Compound & Space group & Case & Functional & Remark & Result \\
\hline
alpha'-Sr$_2$SiO$_4$ & - & p-type conduction & r2SCAN with spin–orbit coupling & - & Seebeck coefficient S at T = 600 K and doping concentration 1e+18 cm⁻³ 773 μV/K; Seebeck coefficient S at T = 600 K and doping concentration 1e+19 cm⁻³ 575 μV/K; Seebeck coefficient S at T = 600 K and doping concentration 1e+20 cm⁻³ 379 μV/K; Seebeck coefficient S at T = 600 K and doping concentration 1e+21 cm⁻³ 194 μV/K \\
orthorhombic perovskite MgNaH$_3$ & - & p-type conduction & r2SCAN with spin–orbit coupling & - & Seebeck coefficient S at T = 600 K and doping concentration 1e+18 cm⁻³ 656 μV/K; Seebeck coefficient S at T = 600 K and doping concentration 1e+19 cm⁻³ 458 μV/K; Seebeck coefficient S at T = 600 K and doping concentration 1e+20 cm⁻³ 271 μV/K; Seebeck coefficient S at T = 600 K and doping concentration 1e+21 cm⁻³ 142 μV/K \\
Ni2In-type CaH$_2$ & - & conduction electrons & r2SCAN with spin–orbit coupling & The undoped crystal's own electrons and holes change the coefficient by 10 μV/K or more up to 10¹⁸ per cm³ at 900 K, and the second set's often at heavier doping and lower temperature too. Those values hang on the gap, and on giving electrons and holes the same relaxation time. r2SCAN usually makes a gap too narrow. HSE06 gives these bands a gap of 1.50 eV & Seebeck coefficient S at T = 600 K and doping concentration 1e+18 cm⁻³ -622 μV/K; Seebeck coefficient S at T = 600 K and doping concentration 1e+19 cm⁻³ -424 μV/K; Seebeck coefficient S at T = 600 K and doping concentration 1e+20 cm⁻³ -232 μV/K; Seebeck coefficient S at T = 600 K and doping concentration 1e+21 cm⁻³ -80 μV/K \\
alpha-La$_2$S$_3$ & - & p-type conduction & r2SCAN with spin–orbit coupling & The undoped crystal's own electrons and holes change the coefficient by 10 μV/K or more up to 10¹⁸ per cm³ at 900 K, and the second set's often at heavier doping and lower temperature too. Those values hang on the gap, and on giving electrons and holes the same relaxation time. r2SCAN usually makes a gap too narrow. HSE06 gives these bands a gap of 1.68 eV & Seebeck coefficient S at T = 600 K and doping concentration 1e+18 cm⁻³ 716 μV/K; Seebeck coefficient S at T = 600 K and doping concentration 1e+19 cm⁻³ 518 μV/K; Seebeck coefficient S at T = 600 K and doping concentration 1e+20 cm⁻³ 324 μV/K; Seebeck coefficient S at T = 600 K and doping concentration 1e+21 cm⁻³ 145 μV/K \\
wurtz-stannite CdCu$_2$SiS$_4$ & - & conduction electrons & r2SCAN with spin–orbit coupling & - & Seebeck coefficient S at T = 600 K and doping concentration 1e+18 cm⁻³ -401 μV/K; Seebeck coefficient S at T = 600 K and doping concentration 1e+19 cm⁻³ -212 μV/K; Seebeck coefficient S at T = 600 K and doping concentration 1e+20 cm⁻³ -74 μV/K \\
Mg$_2$Ca$_2$GeSi & P4mm, tetragonal & p-type conduction & HSE06 with spin–orbit coupling & - & Seebeck coefficient S at T = 600 K and doping concentration 1e+18 cm⁻³ 218 μV/K; Seebeck coefficient S at T = 600 K and doping concentration 1e+19 cm⁻³ 414 μV/K; Seebeck coefficient S at T = 600 K and doping concentration 1e+20 cm⁻³ 242 μV/K; Seebeck coefficient S at T = 600 K and doping concentration 1e+21 cm⁻³ 67 μV/K \\
In$_3$ZnAsTe$_4$ & P1, triclinic & p-type conduction & r2SCAN with spin–orbit coupling & The undoped crystal's own electrons and holes change the coefficient by 10 μV/K or more up to 10¹⁸ per cm³ at 900 K, and the second set's often at heavier doping and lower temperature too. Those values hang on the gap, and on giving electrons and holes the same relaxation time. r2SCAN usually makes a gap too narrow. HSE06 gives these bands a gap of 1.20 eV & Seebeck coefficient S at T = 600 K and doping concentration 1e+18 cm⁻³ 554 μV/K; Seebeck coefficient S at T = 600 K and doping concentration 1e+19 cm⁻³ 358 μV/K; Seebeck coefficient S at T = 600 K and doping concentration 1e+20 cm⁻³ 177 μV/K; Seebeck coefficient S at T = 600 K and doping concentration 1e+21 cm⁻³ 58 μV/K \\
Tl$_2$CO$_3$ & C2/m, monoclinic & conduction electrons & HSE06 with spin–orbit coupling & - & Seebeck coefficient S at T = 600 K and doping concentration 1e+18 cm⁻³ -587 μV/K; Seebeck coefficient S at T = 600 K and doping concentration 1e+19 cm⁻³ -390 μV/K; Seebeck coefficient S at T = 600 K and doping concentration 1e+20 cm⁻³ -203 μV/K; Seebeck coefficient S at T = 600 K and doping concentration 1e+21 cm⁻³ -76 μV/K \\
Ca2Sb2O7 & Imma & electrons & HSE06 with spin–orbit coupling & - & Seebeck coefficient S at T = 600 K and doping concentration 1e+18 cm⁻³ -445 μV/K; Seebeck coefficient S at T = 600 K and doping concentration 1e+19 cm⁻³ -251 μV/K; Seebeck coefficient S at T = 600 K and doping concentration 1e+20 cm⁻³ -92 μV/K \\
TeS$_2$ & C2, monoclinic & conduction electrons & HSE06 with spin–orbit coupling & - & Seebeck coefficient S at T = 600 K and doping concentration 1e+18 cm⁻³ -628 μV/K; Seebeck coefficient S at T = 600 K and doping concentration 1e+19 cm⁻³ -430 μV/K; Seebeck coefficient S at T = 600 K and doping concentration 1e+20 cm⁻³ -244 μV/K; Seebeck coefficient S at T = 600 K and doping concentration 1e+21 cm⁻³ -103 μV/K \\
Ag$_2$GeS$_3$ & Cmc2$_1$, orthorhombic & conduction electrons & HSE06 with spin–orbit coupling & - & Seebeck coefficient S at T = 600 K and doping concentration 1e+18 cm⁻³ -386 μV/K; Seebeck coefficient S at T = 600 K and doping concentration 1e+19 cm⁻³ -199 μV/K; Seebeck coefficient S at T = 600 K and doping concentration 1e+20 cm⁻³ -66 μV/K \\
As$_2$Te$_2$S & R$\bar{3}$m, rhombohedral & p-type conduction & r2SCAN with spin–orbit coupling & The undoped crystal's own electrons and holes change the coefficient by 10 μV/K or more up to 10¹⁸ per cm³ at 600 K and up to 10¹⁹ at 900 K, and the second set's often at heavier doping and lower temperature too. Those values hang on the gap, and on giving electrons and holes the same relaxation time. r2SCAN usually makes a gap too narrow. HSE06 gives these bands a gap of 0.81 eV & Seebeck coefficient S at T = 600 K and doping concentration 1e+18 cm⁻³ 622 μV/K; Seebeck coefficient S at T = 600 K and doping concentration 1e+19 cm⁻³ 475 μV/K; Seebeck coefficient S at T = 600 K and doping concentration 1e+20 cm⁻³ 282 μV/K; Seebeck coefficient S at T = 600 K and doping concentration 1e+21 cm⁻³ 119 μV/K \\
NbAgTeO$_6$ & P$\bar{3}$1c, trigonal & p-type conduction & HSE06 with spin–orbit coupling & - & Seebeck coefficient S at T = 600 K and doping concentration 1e+18 cm⁻³ 762 μV/K; Seebeck coefficient S at T = 600 K and doping concentration 1e+19 cm⁻³ 564 μV/K; Seebeck coefficient S at T = 600 K and doping concentration 1e+20 cm⁻³ 367 μV/K; Seebeck coefficient S at T = 600 K and doping concentration 1e+21 cm⁻³ 179 μV/K \\
Cd$_2$HgO$_3$ & R$\bar{3}$m, rhombohedral & conduction electrons & r2SCAN with spin–orbit coupling & The undoped crystal's own electrons and holes change the coefficient by 10 μV/K or more up to 10¹⁸ per cm³ at 600 K and up to 10¹⁹ at 900 K, and the second set's often at heavier doping and lower temperature too. Those values hang on the gap, and on giving electrons and holes the same relaxation time. r2SCAN usually makes a gap too narrow. HSE06 gives these bands a gap of 1.35 eV & Seebeck coefficient S at T = 600 K and doping concentration 1e+18 cm⁻³ -268 μV/K; Seebeck coefficient S at T = 600 K and doping concentration 1e+19 cm⁻³ -193 μV/K; Seebeck coefficient S at T = 600 K and doping concentration 1e+20 cm⁻³ -64 μV/K \\
delafossite CuScO2 & R-3m & holes & HSE06 with spin–orbit coupling & - & Seebeck coefficient S at T = 600 K and doping concentration 1e+18 cm⁻³ 846 μV/K; Seebeck coefficient S at T = 600 K and doping concentration 1e+19 cm⁻³ 648 μV/K; Seebeck coefficient S at T = 600 K and doping concentration 1e+20 cm⁻³ 449 μV/K; Seebeck coefficient S at T = 600 K and doping concentration 1e+21 cm⁻³ 249 μV/K \\
ZrCdF$_6$ & Fm$\bar{3}$m, cubic & p-type conduction & r2SCAN with spin–orbit coupling & - & Seebeck coefficient S at T = 600 K and doping concentration 1e+18 cm⁻³ 808 μV/K; Seebeck coefficient S at T = 600 K and doping concentration 1e+19 cm⁻³ 610 μV/K; Seebeck coefficient S at T = 600 K and doping concentration 1e+20 cm⁻³ 411 μV/K; Seebeck coefficient S at T = 600 K and doping concentration 1e+21 cm⁻³ 212 μV/K \\
MgZnSi2P4 & I-4 & holes & HSE06 with spin–orbit coupling & - & Seebeck coefficient S at T = 600 K and doping concentration 1e+18 cm⁻³ 649 μV/K; Seebeck coefficient S at T = 600 K and doping concentration 1e+19 cm⁻³ 453 μV/K; Seebeck coefficient S at T = 600 K and doping concentration 1e+20 cm⁻³ 272 μV/K; Seebeck coefficient S at T = 600 K and doping concentration 1e+21 cm⁻³ 129 μV/K \\
SrLiB$_3$S$_6$ & Cc, monoclinic & conduction electrons & r2SCAN with spin–orbit coupling & - & Seebeck coefficient S at T = 600 K and doping concentration 1e+18 cm⁻³ -739 μV/K; Seebeck coefficient S at T = 600 K and doping concentration 1e+19 cm⁻³ -541 μV/K; Seebeck coefficient S at T = 600 K and doping concentration 1e+20 cm⁻³ -342 μV/K; Seebeck coefficient S at T = 600 K and doping concentration 1e+21 cm⁻³ -141 μV/K \\
TiP$_2$O$_6$F$_2$ & P$\bar{3}$m1, trigonal & p-type conduction & r2SCAN with spin–orbit coupling & - & Seebeck coefficient S at T = 600 K and doping concentration 1e+18 cm⁻³ 704 μV/K; Seebeck coefficient S at T = 600 K and doping concentration 1e+19 cm⁻³ 506 μV/K; Seebeck coefficient S at T = 600 K and doping concentration 1e+20 cm⁻³ 307 μV/K; Seebeck coefficient S at T = 600 K and doping concentration 1e+21 cm⁻³ 114 μV/K \\
TiGa$_2$MgO$_6$ & R3, rhombohedral & p-type conduction & HSE06 with spin–orbit coupling & - & Seebeck coefficient S at T = 600 K and doping concentration 1e+18 cm⁻³ 840 μV/K; Seebeck coefficient S at T = 600 K and doping concentration 1e+19 cm⁻³ 642 μV/K; Seebeck coefficient S at T = 600 K and doping concentration 1e+20 cm⁻³ 444 μV/K; Seebeck coefficient S at T = 600 K and doping concentration 1e+21 cm⁻³ 254 μV/K \\
BaTeS$_2$ & Imm2, orthorhombic & conduction electrons & HSE06 with spin–orbit coupling & - & Seebeck coefficient S at T = 600 K and doping concentration 1e+18 cm⁻³ -652 μV/K; Seebeck coefficient S at T = 600 K and doping concentration 1e+19 cm⁻³ -454 μV/K; Seebeck coefficient S at T = 600 K and doping concentration 1e+20 cm⁻³ -265 μV/K; Seebeck coefficient S at T = 600 K and doping concentration 1e+21 cm⁻³ -116 μV/K \\
Ag2ZnSnTe4 & I-4 & electrons & HSE06 with spin–orbit coupling & - & Seebeck coefficient S at T = 600 K and doping concentration 1e+18 cm⁻³ -391 μV/K; Seebeck coefficient S at T = 600 K and doping concentration 1e+19 cm⁻³ -232 μV/K; Seebeck coefficient S at T = 600 K and doping concentration 1e+20 cm⁻³ -120 μV/K; Seebeck coefficient S at T = 600 K and doping concentration 1e+21 cm⁻³ -50 μV/K \\
Ho2O2Se & P-3m1 & holes & HSE06 & - & Seebeck coefficient S at T = 600 K and doping concentration 1e+18 cm⁻³ 654 μV/K; Seebeck coefficient S at T = 600 K and doping concentration 1e+19 cm⁻³ 456 μV/K; Seebeck coefficient S at T = 600 K and doping concentration 1e+20 cm⁻³ 261 μV/K; Seebeck coefficient S at T = 600 K and doping concentration 1e+21 cm⁻³ 84 μV/K \\
CdMg$_5$O$_6$ & C2/m, monoclinic & conduction electrons & r2SCAN with spin–orbit coupling & - & Seebeck coefficient S at T = 600 K and doping concentration 1e+18 cm⁻³ -446 μV/K; Seebeck coefficient S at T = 600 K and doping concentration 1e+19 cm⁻³ -252 μV/K; Seebeck coefficient S at T = 600 K and doping concentration 1e+20 cm⁻³ -93 μV/K \\